{"compound": "γ-MgH2", "space_group": "Pbcn", "method": "LDA", "remark": "doubtful: it includes the strain energy of another functional's geometry", "energy difference ΔE vs. the rutile-type polymorph [meV/atom]": -2.22}